## Ir(CO)* → Ir* + CO* (IrAl(110), Al/Ir-terminated, precovered with 6.8 Al(CH3) nm⁻²), slab area 1.02 × 10⁻¹⁴ cm² per cell
rev-vdW-DF2 results
remark: this method missed its lab check on clean surfaces' barriers; the barrier may be too high, as the path starts above the reactants' lowest state
activation energy (E_a) relative to the adsorbed reactant state: 2.93 eV
TS energy shift, covered minus clean surface, gas-referenced: -0.09 eV

## hydroxylated α-cristobalite SiO2(101) (single silanols, 4.9 OH/nm²), band of the bend of OH bonded to Hf and Sn (mixed with the bend of OH bonded to Si; the higher in wavenumber of 2 such; one mode per cell) at the reacting site after the step Sn-O-H* + HfCl4 → Sn-O-HfCl3* + HCl (earlier: SnCl4 binds at O-H and loses Cl as HCl, then H2O replaces the grafted group's Cl with OH, releasing HCl (three times)), computational cell 1.6 nm² in area
rev-vdW-DF2 results
remark: such values missed their lab check in r2SCAN+rVV10; the product may have lower forms
harmonic vibrational frequency: 844 cm-1